Computed values

compound  space group  case  functional  result
InGa5NPBi4  Pmm2  -  MACE-MPA-0 (machine-learned potential)  lowest zone-center optical phonon frequency (negative if imaginary) 32.47 cm^-1
InGaAlAs3  Cm  -  GGA-PBEsol  lowest zone-center optical phonon frequency (negative if imaginary) 60.48 cm^-1; average κL at 300 K 17.78 W m⁻¹ K⁻¹; Tr(κL)/3 at 300 K with zero isotopic mass variance 17.86 W m⁻¹ K⁻¹
ZnPd5  Cmmm  -  SevenNet-l3i5 (machine-learned potential)  lowest zone-center optical phonon frequency (negative if imaginary) 100.9 cm^-1
Co6Lu2YCa3  Cmmm  -  GGA-PBEsol  lowest zone-center optical phonon frequency (negative if imaginary) 75.91 cm^-1
Mg2Hg2Se3Te  R3m  +2% biaxial strain in the (11-20) plane, other dimensions held  GGA-PBEsol  lowest zone-center optical phonon frequency (negative if imaginary) 19.72 cm^-1
pyrochlore V2Lu2O7  -  [110] axis strained uniaxially by -1.2%  r²SCAN  lowest zone-center optical phonon frequency (negative if imaginary) -81.77 cm^-1
A15 HgTi3  Pm-3n  -  HISS  lowest zone-center optical phonon frequency (negative if imaginary) 103.0 cm^-1
Zn4S3Se  Pmm2  -  GGA-PBEsol  lowest zone-center optical phonon frequency (negative if imaginary) 67.29 cm^-1; average κL at 300 K 19.50 W m⁻¹ K⁻¹; Tr(κL)/3 at 300 K with zero isotopic mass variance 20.64 W m⁻¹ K⁻¹
Rb3K3Hg3Te2Se  Imm2  at 1 GPa  r²SCAN  lowest zone-center optical phonon frequency (negative if imaginary) 15.58 cm^-1; mean electronic dielectric constant ε∞ 5.860; direction-averaged n(0) 2.421
Pt5Se6Te4  P3m1  +2.25% uniaxial strain along [11-20]  rVV10  lowest zone-center optical phonon frequency (negative if imaginary) 19.71 cm^-1
yttrium(III) selenide  Fddd  with the lattice vectors of Y2S3  r²SCAN  lowest zone-center optical phonon frequency (negative if imaginary) 45.35 cm^-1
ThNa2As2  P-3m1  with the lattice vectors of Na2ThP2  GGA-PBEsol  lowest zone-center optical phonon frequency (negative if imaginary) 120.0 cm^-1; mean electronic dielectric constant ε∞ 10.97; direction-averaged n(0) 3.313
Cu3AsSe3S  R3m  at 1 GPa  r²SCAN  lowest zone-center optical phonon frequency (negative if imaginary) 63.03 cm^-1
In4P3Sb  Amm2  -  GGA-PBEsol  lowest zone-center optical phonon frequency (negative if imaginary) 32.61 cm^-1
pyrite-type SiN2  -  [111] axis strained uniaxially by -1%  N12  lowest zone-center optical phonon frequency (negative if imaginary) 414.9 cm^-1; mean electronic dielectric constant ε∞ 5.383; direction-averaged n(0) 2.320; birefringence Δn (ne − no) -0.015
yttrium pyrogermanate  C2/m  ε_biax = +2% in the (001) plane  PBEsol+SOC  lowest zone-center optical phonon frequency (negative if imaginary) -35.12 cm^-1